{"compound": "single gas-phase pair of neutral Te and Hf atoms", "system": "lowest electronic state found, relative to the separated-atom limit", "method": "scalar-relativistic r²SCAN", "remark": "not checked against measurements; lacks spin-orbit coupling, which matters here", "interaction energy (1.1 Å apart) [eV]": 189.0, "interaction energy (1.2 Å apart) [eV]": 125.1, "interaction energy (1.3 Å apart) [eV]": 82.85, "interaction energy (1.4 Å apart) [eV]": 55.24, "interaction energy (1.5 Å apart) [eV]": 37.00, "interaction energy (1.6 Å apart) [eV]": 24.02}
{"compound": "aqueous cleavage of the B-O bond of B(OH)2-OSi(OH)3 (a cluster model of borosilicate glass) by HF with HCl", "system": "1 M pre-complexed etchant, +3 explicit H2O, associative route, alternative to the lowest route found", "method": "ωB97M-V/SMD//B3LYP-D4", "remark": "this method missed its lab check", "Gibbs energy barrier at 25 °C (largest rise from the reactants or any minimum reached first) [kJ/mol]": 38.1}
{"compound": "thermal AB-cycle ALD of CoSi2 (A = Co(CO)3(NO), B = SiH2Cl2) on Si-terminated CoSi2(111)", "system": "doses: 10 Pa for 2 s then 100 Pa for 10 s, with 5 s purges", "method": "a mean-field microkinetic model on optB88-vdW//rev-vdW-DF2 (worse than guessing on published processes)", "remark": "this model missed its lab check; the model has no sink for the precursor's carbon, so any that stays limits growth; saturation is unsure, as dense layers rebuild the surface; no growth of CoSi2, with solid Si3N4 favoured; that may be false, as this functional puts deposition too far uphill", "net Co growth per cycle (100 °C) [atoms/nm²]": 0.00, "net Si growth per cycle (100 °C) [atoms/nm²]": 0.00, "net Co growth per cycle (200 °C) [atoms/nm²]": 0.00, "net Si growth per cycle (200 °C) [atoms/nm²]": 0.00}
{"compound": "gas-phase reaction CFCOH → CFCO + H", "method": "RPBE//PBE0-D3(BJ)", "reaction enthalpy at 298 K [kJ/mol]": 216.7}
{"compound": "amorphous HfO2 surface bearing 6.7 OH groups per nm²", "system": "(tert-butyl)phosphine adsorbed, 1.19 nm² periodic slab, gas held at 10 Pa", "method": "transition-state theory on ωB97M-V//r²SCAN+rVV10", "remark": "not checked against measurements; one patch of a glass that a learned potential made", "log10 of the equilibrium fractional coverage by the intact molecule, ignoring reactions (250 °C)": -3.4}
{"compound": "amorphous indium zinc oxide with an atomic In:Zn ratio of 1:2", "system": "O atom (bonded to 2 In and 2 Zn; 2.73 Å from the defect) at an O vacancy (charge 0; the missing O was bonded to 2 In and 2 Zn; nearest metals Zn at 1.7 Å, In at 1.8 Å, In at 2.1 Å, Zn at 2.9 Å and Zn at 3.5 Å)", "method": "LAK on r²SCAN geometries", "remark": "such values missed their lab check; a learned potential made the glass; it may ionize in a larger cell", "quadrupole coupling C_Q of ¹⁷O [MHz]": 1.69}
{"compound": "reaction Mo((CH3)3CN)* → Mo(CH3C(CH2)(CH3)N)* + H* on Mo(111)", "method": "rev-vdW-DF2", "C-H distance in the transition state (breaking bond) [Å]": 1.63, "magnitude of the transition state's imaginary frequency (rigid slab) [cm-1]": 831, "net Bader charge on the adsorbate in the transition state [e]": -1.04, "zero-point correction to the forward barrier [eV]": -0.17}
{"compound": "amorphous Al2O3 surface bearing 7.2 OH groups per nm²", "system": "reaction C3H7O* + H2 → iPrOH + H* at a full inhibitor layer of isopropanol (bound by iPrOH + OH* → C3H7O* + H2O; 3.6 per nm²), supercell area of 1.11 nm²", "method": "optB88-vdW//r²SCAN+rVV10", "remark": "r2SCAN+rVV10 missed its lab check on layers' densities and losses; one patch of a glass that a learned potential made; the slab has a lower form", "activation barrier (from the adsorbed state) [eV]": 1.68, "transition-state energy (relative to the separated reactants) [eV]": 1.55, "reaction energy (from the separated reactants to the adsorbed products) [eV]": 1.47, "reaction energy (from the separated reactants to the separated products) [eV]": 2.52, "desorption energy of the gaseous product [eV]": 1.05}
{"compound": "H2O2 on trimethylsilylated α-cristobalite SiO2(101) (2.4 OSiMe3 and 2.4 OH per nm²)", "system": "intact molecule, surface coverage 0.61 nm^-2", "method": "RPBE-D3//r²SCAN+rVV10", "remark": "not checked against measurements; one of several forms of this termination; at best metastable, as a reacted form is lower in r2SCAN+rVV10", "adsorption energy (negative if bound) [eV]": -0.61}
{"compound": "gas-phase silylation IrCp(CO)2 + SiH4 → Ir(SiH3)(CO)2 + CpH", "method": "ωB97X-D3(BJ)", "transition-state entropy at 298 K and 1 bar (relative to the separated reactants, singlet path, step 1 of 2) [J/(mol K)]": -141.4, "zero-point contribution to the transition-state enthalpy (relative to the separated reactants, singlet path, step 1 of 2) [kJ/mol]": 1.6}
{"compound": "Al–Sc co-doped polar o-phase HfO2 (Pca2_1) with Al on 6.25% and Sc on 6.25% of cation sites, compensated by vacancies on 3.12% of O sites", "system": "unstressed, one Hf28Al2Sc2O62 SQS, +P to −P along the lowest unconstrained path located, 32 f.u. switched", "method": "PBEsol", "remark": "not checked against measurements", "switching barrier [meV per formula unit]": 13.6}
{"compound": "amorphous 4:1:1 indium-gallium-zinc oxide", "system": "O atom (bonded to 2 In and 1 Ga; 2.82 Å from the defect) at an O vacancy (charge 0; the missing O was bonded to 1 In and 2 Ga; nearest metals Ga at 1.4 Å, In at 1.9 Å, Ga at 2.0 Å, In at 3.5 Å and In at 3.6 Å)", "method": "HSE06 on r²SCAN geometries", "remark": "such values missed their lab check; a learned potential made the glass", "quadrupole coupling C_Q of ¹⁷O [MHz]": 3.91}
{"compound": "4H-SiC", "space_group": "P63mc", "system": "interstitial Ir, net spin 0 μB at charge +1 and 1 μB at charge 0", "method": "HSE06", "transition level above valence band (+1/0) [eV]": 1.79, "transition level below conduction band (+1/0) [eV]": 1.35}
{"compound": "Si3N4 (amorphous, 4.3 NH2 + 4.3 NH per nm²)", "system": "surface Si atom (bonded to 4 N; 3.6 Å below the adsorbate-free surface's top heavy atom) beside intact adsorbed Ti(NMe2)4, surface coverage 0.86 nm⁻²", "method": "r²SCAN+rVV10", "remark": "one small patch, and a learned potential made the glass; the surface is metastable, as it has a lower form; partly dissociated, with a bond stretched by over 18%; a bond of the surface opens", "shortest bond length Si-N [Å]": 1.73, "longest bond length Si-N [Å]": 1.77}
{"compound": "N_O substitution in the TiN(001)/amorphous Ta2O5/TiN(001) sandwich containing 5.2 extra O per nm²", "system": "in amorphous Ta2O5, 9.9 Å from the outermost electrode layer at interface 1, site with 2 Ta nearest neighbours, areal density 8.6×10¹³ cm⁻²", "method": "LAK", "remark": "one site in one model", "charge state at the electrode's Fermi level [e]": -1, "number of Bader electrons that the electrode gains from the defect": -0.31, "Bader charge of the N atom [e]": -1.46}
{"compound": "addition of H⁺ and Br⁻ to neutral [TaO(OH)3(H2O)2] in water to form [TaBr(OH)4(H2O)] with elimination of H2O", "method": "DLPNO-CCSD(T)/CBS//B3LYP-D4 plus ωB97M-V/SMD solvation with no outer waters and a literature proton hydration energy", "remark": "not checked against measurements, and ωB97M-V/SMD's mean absolute error on binding constants is 8.1 log units", "log10 of the equilibrium constant at 25 °C": 2.1}
{"compound": "near-interfacial V_O defect with one S atom added, a-Al2O3 on a-InGaZnO4", "system": "0.4 Å into the a-Al2O3 from interface 2", "method": "r²SCAN", "remark": "one site in one model; includes a wider rearrangement of the stack; an unsure charge correction; a lower structure may be missing; not checked against measurements", "binding energy (positive if bound) relative to a free S atom (charge +2 before and after) [eV]": 2.84, "binding energy (positive if bound) relative to a free S atom (Fermi level at the VBM of amorphous InGaZnO4) [eV]": 2.84, "binding energy (positive if bound) relative to a free S atom (Fermi level at mid-gap of amorphous InGaZnO4) [eV]": 2.84, "binding energy (positive if bound) relative to a free S atom (Fermi level at the CBM of amorphous InGaZnO4) [eV]": 2.84}
{"compound": "the aqueous cleavage of the Si-H bond of Si(SiH3)(CH3)(OH)-H (a cluster model of silicon with carbon) by F⁻", "system": "3 further explicit waters, etchant at 1 mol/L, associative path", "method": "ωB97M-V/SMD//B3LYP-D4", "remark": "this method missed its lab check", "electronic energy of the product complex relative to the separated reactants [kJ/mol]": -83.8}
{"compound": "cubic Rh", "space_group": "Fm-3m, No. 225", "system": "tensile axis ∥ [111], all other σij = 0", "method": "PBEsol", "remark": "not checked against measurements; in r2SCAN an instability sets in before the peak", "engineering tensile strain at the peak stress [%]": 20}
{"compound": "the gas-phase dissociative electron attachment e⁻ + GeH3(CF3) → GeH2(CF3) + H⁻", "method": "ωB97M-V//ωB97X-D3(BJ)", "remark": "not checked against measurements", "thermochemical threshold energy at 0 K [eV]": 2.83}
{"compound": "Si on the Hf sublattice paired with a missing O atom at the 180° ferroelectric domain wall on (010) in polar orthorhombic (Pca2₁) Hf0.5Zr0.5O2", "system": "with the tetragonal pattern reversed and the polar layers in register, which is locally Pbca, cations ordered in planes that alternate along c, charge 0, defect at (0, 0, 0) and (0.25, -0.25, 0.25) of the non-polar parent's cell, 3-fold O site, one defect per 53 Å² of wall", "method": "r²SCAN on r²SCAN+rVV10 geometries", "remark": "not checked against measurements; the defect partly reverses its neighbours", "binding energy to the wall (positive if they attract) [eV]": -0.027, "size of its energy difference between the two domains [eV]": 0.000}
{"compound": "nitrided SiO2 on Si0.75Ge0.25(110) strained to Si", "system": "model's 2 Si atoms bonded to two Si, one Ge and one N in the Si0.75Ge0.25 in a stack", "method": "PBEsol on HSE06 geometries", "remark": "atoms' shifts narrowly missed their lab check; one small model of the interface; the frozen core made Si's shifts 12% too large in test molecules", "mean initial-state Si 2p binding-energy shift (relative to the mean line inside the Si0.75Ge0.25) [eV]": 0.38, "lowest initial-state Si 2p binding-energy shift (relative to the mean line inside the Si0.75Ge0.25) [eV]": 0.01, "highest initial-state Si 2p binding-energy shift (relative to the mean line inside the Si0.75Ge0.25) [eV]": 0.74}
{"compound": "gas-phase dissociative electron attachment e⁻ + AsCl2(NHtBu) → AsCl(NHtBu)⁻ + Cl", "method": "ωB97M-V//ωB97X-D3(BJ)", "remark": "not checked against measurements", "thermochemical threshold energy at 0 K [eV]": 1.90}
{"compound": "an extra Mo atom in hydrogenated amorphous silicon carbonitride (SiCN:H) with 39% H", "system": "charge +2, Fermi level at mid-gap, mean over cells' lowest sites", "method": "DD-PBE0 on r²SCAN geometries", "remark": "not checked against measurements; the glass is a bond-switching model; the glass settled further in some cells", "solution energy (against a free Mo atom) [eV]": -0.41}